Calculated properties

* La2PbS4 (space group I-42d), -2.4% biaxial strain in the (110) plane: PBE0@PBE (remark: doubtful: the k-points may have missed a band edge, or a crossing of bands) computed electronic band gap 3.72 eV
* cadmium silicon diarsenide (space group Aem2), on the lattice of CdGeAs2: LDA computed electronic band gap 0.00 eV [experiment: unstrained CdSiAs2 (I-42d): band gap 1.6 eV]
* D022 Pd3V (space group I4/mmm), +2.4% biaxial strain in the (001) plane: GGA-PBE computed electronic band gap 0.00 eV
* HgSeSnTe (space group Ima2), at 3 GPa: GGA-PBE computed electronic band gap 0.00 eV
* TlCl (space group Fm-3m): HSE06 computed electronic band gap 3.16 eV [experiment: TlCl (cubic, Pm-3m): band gap 3.2 eV]
* Bi2InGaO6 (space group P-6m2), at 6 GPa: HSE06@PBE computed electronic band gap 2.27 eV
* ordered In0.5Ga0.5P (space group P3m1): HSE06@PBE computed electronic band gap 1.18 eV [experiment: In0.5Ga0.5P (alloy, F-43m): band gap 1.85 eV (direct)]
* NbSi4Ti (space group F222), -1.5% biaxial strain in the (001) plane: GGA-PBEsol computed electronic band gap 0.00 eV
* AsCCsLuSc (space group P4_2mc): LDA computed electronic band gap 0.55 eV
* BaBi2Mg2 (space group P-3m1): HSE06@PBE computed electronic band gap 1.19 eV
* ordered Sn0.4375Ge0.125Si0.4375 (space group P3m1), at 2 GPa: GGA-PBEsol computed electronic band gap 0.00 eV
* ordered In0.5Al0.5N (space group P3m1), -1% uniaxial strain along [0001]: GGA-PBEsol computed electronic band gap 1.01 eV [experiment: In0.5Al0.5N (alloy, wurtzite, P63mc): optical gap 2.56 eV (film, sputtered on sapphire, degenerate n-type 10^20-10^21 cm-3, Burstein-Moss shifted)]
* AgCuO8Sr4 (space group C2/m), -3% biaxial strain in the (001) plane: GGA-PBE computed electronic band gap 0.00 eV
* CdF3HMg (space group Cmcm), +1% biaxial strain in the (001) plane: GGA-PBEsol computed electronic band gap 4.13 eV
* lanthanum lutetium oxide (space group P3m1): HSE06@PBE computed electronic band gap 6.05 eV [experiment: LaLuO3 (perovskite, Pnma): optical gap 5.6 eV]
* NbSi2Ti (space group P4/mmm): r²SCAN computed electronic band gap 0.00 eV
* Al2LaO6Y (space group Imm2): GW (G0W0@PBE) computed electronic band gap 6.08 eV
* MoPt2Si3 (space group Pmc2_1), +2% biaxial strain in the (001) plane: GGA-PBEsol computed electronic band gap 0.00 eV
* ordered Hf0.5Zr0.5S0.75Se1.25 (space group P3m1), +3% biaxial strain in the (0001) plane: LDA computed electronic band gap 0.28 eV
* ordered Hg0.5Zn0.5S (space group Cm), +1.5% biaxial strain in the (010) plane, other dimensions held: PBE0@PBE computed electronic band gap 1.99 eV
* KSbSe2 (space group P2/c), +4.5% uniaxial strain along [001], other dimensions held: HSE06@PBE computed electronic band gap 1.88 eV
* Na2Li2OSe (space group R3m), at 12 GPa: GLLB-SC computed electronic band gap 4.75 eV
* ordered AlAs0.5Sb0.5 (space group R3m), +3% uniaxial strain along [11-20], other dimensions held: GGA-PBE computed electronic band gap 0.16 eV
* MnP-type cobalt monophosphide: rSCAN computed electronic band gap 0.00 eV